Simulation summary

r²SCAN+rVV10 run on α-cristobalite SiO2(101) slab bearing 4.9 single silanols (≡Si-OH) per square nanometer of surface, band of the antisymmetric C-H stretch of CH3 bonded to C (4 modes per cell) at the reacting site after the step O-H* + Hf(MeCp)2Me(OMe) → O-Hf(MeCp)2Me* + MeOH, cell area 1.6 nm² (remark: not checked against measurements; the product may have lower forms) finished: IR band intensity per simulation cell (electric field along the surface normal) = 9.0 km/mol